Calculated properties

## SrMg2N2 (P-3m1)
r²SCAN+rVV10 results
theoretical density: 3.84 g/cm3
formation energy ΔE_cp relative to the most competing phases: -41 meV/atom
E_coh per atom: 3.96 eV atom⁻¹

## Ga3RuN20O56 (C2)
r²SCAN+rVV10 results
G: 9 GPa
modulus of elasticity: 23 GPa

## Sc2ZnO4 spinel
HSE results
formation energy: -3.08 eV atom⁻¹

## HfSc2N3 (Immm)
r²SCAN results
formation energy: -2.17 eV atom⁻¹